Simulation summary

Compound & Symmetry & Functional & Remark & Result & measured \\
\hline
TiSn2S6 & C2/m & PET-OMat-S+D3(BJ) (machine-learned potential) & - & Voigt–Reuss–Hill shear modulus 23.43 GPa; aggregate Young's modulus Y (VRH) 58.72 GPa; Poisson's ratio (Voigt–Reuss–Hill average) 0.253 & - \\
WGeSi & Cm & MACE-MPA-0 (machine-learned potential) & - & Voigt–Reuss–Hill shear modulus 156.9 GPa; aggregate Young's modulus Y (VRH) 383.0 GPa; Poisson's ratio (Voigt–Reuss–Hill average) 0.221; longitudinal sound velocity vl (polycrystalline) 6.325 km s⁻¹; speed of sound (shear waves, polycrystal) 3.787 km s⁻¹; ΘD (elastic) 512.8 K & - \\
Cd3Zn2S3Se2 & R3m & Stillinger-Weber (force field) & - & Voigt–Reuss–Hill shear modulus 37.65 GPa; aggregate Young's modulus Y (VRH) 95.15 GPa; elastic modulus C11 120.0 GPa; elastic modulus C12 42.16 GPa; elastic modulus C13 38.33 GPa; elastic modulus C33 125.9 GPa & - \\
zinc-blende Si0.5Ge0.5 & - & rev-vdW-DF2 & - & Voigt–Reuss–Hill shear modulus 55.89 GPa; aggregate Young's modulus Y (VRH) 133.7 GPa; elastic modulus C11 129.6 GPa; elastic modulus C12 45.26 GPa; elastic modulus C44 67.47 GPa; Poisson's ratio (Voigt–Reuss–Hill average) 0.196 & - \\
Sc2Au2SnGe & P-4m2 & DFT (PBEsol) & - & Voigt–Reuss–Hill shear modulus 47.46 GPa; aggregate Young's modulus Y (VRH) 123.7 GPa; elastic modulus C11 176.2 GPa; elastic modulus C12 54.73 GPa & - \\
Cs2PtCl5F & I4mm & DFT (PBEsol) & - & Voigt–Reuss–Hill shear modulus 6.52 GPa; aggregate Young's modulus Y (VRH) 16.45 GPa; highest Gamma-point phonon wavenumber of the calculated cell 513.2 cm^-1; energy relative to the composition-weighted average of Cs2PtF6 and Cs2PtCl6 in their Fm-3m forms 12.74 meV per atom; Poisson's ratio (Voigt–Reuss–Hill average) 0.261; longitudinal sound velocity vl (polycrystalline) 2.179 km s⁻¹ & - \\
CoPtGe2 & Pmn2_1 & MACE-MPA-0 (machine-learned potential) & - & Voigt–Reuss–Hill shear modulus 60.15 GPa; aggregate Young's modulus Y (VRH) 158.6 GPa; Poisson's ratio (Voigt–Reuss–Hill average) 0.318; longitudinal sound velocity vl (polycrystalline) 4.519 km s⁻¹; speed of sound (shear waves, polycrystal) 2.335 km s⁻¹; ΘD (elastic) 315.4 K & - \\
In4AlAs5 & R3m & DFT (PBE) & doubtful & Voigt–Reuss–Hill shear modulus 26.00 GPa; aggregate Young's modulus Y (VRH) 66.74 GPa; elastic modulus C11 89.32 GPa; elastic modulus C12 36.09 GPa; elastic modulus C13 27.56 GPa; elastic modulus C33 101.1 GPa & - \\
ZrSe2 & P-3m1 & PBE+D3(BJ) & doubtful & Voigt–Reuss–Hill shear modulus 25.79 GPa; aggregate Young's modulus Y (VRH) 60.15 GPa; elastic modulus C11 108.9 GPa; elastic modulus C12 21.29 GPa; elastic modulus C13 2.84 GPa; elastic modulus C33 38.67 GPa & - \\
AlGaTeSe & P3m1 & PET-OMat-S+D3(BJ) (machine-learned potential) & - & Voigt–Reuss–Hill shear modulus 16.75 GPa; aggregate Young's modulus Y (VRH) 41.81 GPa; highest Gamma-point phonon wavenumber of the calculated cell 398.4 cm^-1; energy relative to the composition-weighted average of Ga2TeSe and Al2TeSe in their P-6m2 forms -10.49 meV per atom & - \\
ordered InP0.6As0.4 & Cm & PET-OMat-S (machine-learned potential) & - & Voigt–Reuss–Hill shear modulus 28.89 GPa; aggregate Young's modulus Y (VRH) 73.44 GPa; Poisson's ratio (Voigt–Reuss–Hill average) 0.271; Vickers hardness (empirical model) 4.362 GPa & - \\
ordered Zn0.25Hg0.75Te & P-43m & RPBE & doubtful: the k-mesh, or the interpolation on it, may be too coarse & Voigt–Reuss–Hill shear modulus 11.57 GPa; aggregate Young's modulus Y (VRH) 30.87 GPa; Poisson's ratio (Voigt–Reuss–Hill average) 0.335; longitudinal sound velocity vl (polycrystalline) 2.638 km s⁻¹; speed of sound (shear waves, polycrystal) 1.314 km s⁻¹; ΘD (elastic) 132.3 K & - \\
Fe2Pt8CoNi5 & I-42m & EAM (force field) & - & Voigt–Reuss–Hill shear modulus 58.19 GPa; aggregate Young's modulus Y (VRH) 159.8 GPa; highest Gamma-point phonon wavenumber of the calculated cell 257.1 cm^-1; energy relative to the composition-weighted average of FePt4Ni3 and FePt4Co3 in their P-4m2 forms 0.711 meV per atom; Poisson's ratio (Voigt–Reuss–Hill average) 0.373; longitudinal sound velocity vl (polycrystalline) 4.171 km s⁻¹ & - \\
Sn3GeTe3Se & R3m & PET-OMat-S (machine-learned potential) & - & Voigt–Reuss–Hill shear modulus 15.08 GPa; aggregate Young's modulus Y (VRH) 38.33 GPa; elastic modulus C11 53.00 GPa; elastic modulus C12 14.46 GPa; elastic modulus C13 22.02 GPa; elastic modulus C33 32.16 GPa & - \\
PtPdGeSi & Pmc2_1 & MACE-MPA-0 (machine-learned potential) & - & Voigt–Reuss–Hill shear modulus 51.49 GPa; aggregate Young's modulus Y (VRH) 138.2 GPa & - \\
ZrTi2N3 & Immm & PET-OMAD-S (machine-learned potential) & - & Voigt–Reuss–Hill shear modulus 140.0 GPa; aggregate Young's modulus Y (VRH) 355.7 GPa; highest Gamma-point phonon wavenumber of the calculated cell 587.0 cm^-1; energy relative to the composition-weighted average of ZrN and TiN in their Fm-3m forms 53.40 meV per atom; Poisson's ratio (Voigt–Reuss–Hill average) 0.270; longitudinal sound velocity vl (polycrystalline) 8.455 km s⁻¹ & - \\
BaAu2PbO4 & C2/m & MACE-MPA-0 (machine-learned potential) & - & Voigt–Reuss–Hill shear modulus 13.62 GPa; aggregate Young's modulus Y (VRH) 37.20 GPa & - \\
Hf2TaNbC4 & C2/m & PET-OMat-S (machine-learned potential) & - & Voigt–Reuss–Hill shear modulus 183.7 GPa; aggregate Young's modulus Y (VRH) 447.1 GPa; Poisson's ratio (Voigt–Reuss–Hill average) 0.217; longitudinal sound velocity vl (polycrystalline) 6.539 km s⁻¹; speed of sound (shear waves, polycrystal) 3.933 km s⁻¹; ΘD (elastic) 567.8 K & - \\
Pb3S2Se & P-3m1 & DFT (PBEsol) & - & Voigt–Reuss–Hill shear modulus 32.13 GPa; aggregate Young's modulus Y (VRH) 81.40 GPa; elastic modulus C11 99.06 GPa; elastic modulus C12 30.35 GPa; elastic modulus C13 45.31 GPa; elastic modulus C33 83.30 GPa & - \\
CdGeN2 & P3m1 & MACE-MPA-0 (machine-learned potential) & - & Voigt–Reuss–Hill shear modulus 39.14 GPa; aggregate Young's modulus Y (VRH) 105.7 GPa; elastic modulus C11 148.7 GPa; elastic modulus C12 74.55 GPa; elastic modulus C13 94.88 GPa; elastic modulus C33 301.9 GPa & - \\
TiMoNH & R3m & PET-OMat-S (machine-learned potential) & - & Voigt–Reuss–Hill shear modulus 118.4 GPa; aggregate Young's modulus Y (VRH) 306.3 GPa; elastic modulus C11 412.6 GPa; elastic modulus C12 131.0 GPa; elastic modulus C13 188.5 GPa; elastic modulus C33 384.4 GPa & - \\
Al5InP3As3 & Cm & PET-OMat-S (machine-learned potential) & - & Voigt–Reuss–Hill shear modulus 39.90 GPa; aggregate Young's modulus Y (VRH) 100.8 GPa; highest Gamma-point phonon wavenumber of the calculated cell 425.3 cm^-1; energy relative to the composition-weighted average of In2PAs and Al2PAs in their Cm forms 7.707 meV per atom; Poisson's ratio (Voigt–Reuss–Hill average) 0.263; Vickers hardness (empirical model) 6.024 GPa & - \\
HoScSb2 & R-3m & MACE-MPA-0 (machine-learned potential) & - & Voigt–Reuss–Hill shear modulus 39.30 GPa; aggregate Young's modulus Y (VRH) 97.75 GPa; elastic modulus C11 113.7 GPa; elastic modulus C12 32.13 GPa; elastic modulus C13 44.97 GPa; elastic modulus C33 100.2 GPa & - \\
cubic SrTiO3 & Pm-3m & r2SCAN meta-GGA & - & Voigt–Reuss–Hill shear modulus 122.3 GPa; aggregate Young's modulus Y (VRH) 302.0 GPa; elastic modulus C11 352.8 GPa; elastic modulus C12 107.8 GPa; elastic modulus C44 122.2 GPa; Poisson's ratio (Voigt–Reuss–Hill average) 0.234 & shear modulus 117 GPa (perovskite, isotropic aggregate value), Young's modulus 267 GPa, C11 318.1 GPa (cubic, single crystal), C12 102.5 GPa (single crystal, 293 K, ultrasonic), C44 122 GPa (cubic perovskite), Poisson's ratio 0.237 \\
CoAg & P-6m2 & EAM (force field) & - & Voigt–Reuss–Hill shear modulus 45.85 GPa; aggregate Young's modulus Y (VRH) 124.3 GPa; elastic modulus C11 226.0 GPa; elastic modulus C12 130.1 GPa; elastic modulus C13 95.93 GPa; elastic modulus C33 202.2 GPa & - \\
ZnHfO3 & R3c & MACE-MPA-0+D3(BJ) (machine-learned potential) & - & Voigt–Reuss–Hill shear modulus 78.66 GPa; aggregate Young's modulus Y (VRH) 195.5 GPa; elastic modulus C11 235.4 GPa; elastic modulus C12 72.02 GPa; elastic modulus C13 75.18 GPa; elastic modulus C33 225.0 GPa & - \\
Mg2GeSiN4 & Pc & MACE-MPA-0 (machine-learned potential) & - & Voigt–Reuss–Hill shear modulus 90.91 GPa; aggregate Young's modulus Y (VRH) 228.3 GPa & - \\
Mo3WPt6Au6 & I4mm & EAM (force field) & - & Voigt–Reuss–Hill shear modulus 30.28 GPa; aggregate Young's modulus Y (VRH) 85.83 GPa; highest Gamma-point phonon wavenumber of the calculated cell 157.5 cm^-1; energy relative to the composition-weighted average of Mo2Pt3Au3 and W2Pt3Au3 in their P4mm forms -10.54 meV per atom & - \\
PdNi2 & I4/mmm & MACE-MPA-0 (machine-learned potential) & - & Voigt–Reuss–Hill shear modulus 81.16 GPa; aggregate Young's modulus Y (VRH) 212.9 GPa; elastic modulus C11 306.2 GPa; elastic modulus C12 104.4 GPa; elastic modulus C13 159.2 GPa; elastic modulus C33 239.0 GPa & - \\
InSbSeTe2 & R3m & PBE+D3(BJ) & - & Voigt–Reuss–Hill shear modulus 10.98 GPa; aggregate Young's modulus Y (VRH) 29.97 GPa; elastic modulus C11 72.25 GPa; elastic modulus C12 33.56 GPa; elastic modulus C13 26.42 GPa; elastic modulus C33 37.82 GPa & - \\
Ga5AlP4As2 & P3m1 & DFT (PBEsol) & - & Voigt–Reuss–Hill shear modulus 47.58 GPa; aggregate Young's modulus Y (VRH) 119.0 GPa; elastic modulus C11 149.2 GPa; elastic modulus C12 50.78 GPa & - \\
ordered Si3.5Ge0.5C3 & Cm & PET-OMat-S (machine-learned potential) & - & Voigt–Reuss–Hill shear modulus 141.1 GPa; aggregate Young's modulus Y (VRH) 333.5 GPa; Poisson's ratio (Voigt–Reuss–Hill average) 0.181; Vickers hardness (empirical model) 21.31 GPa & - \\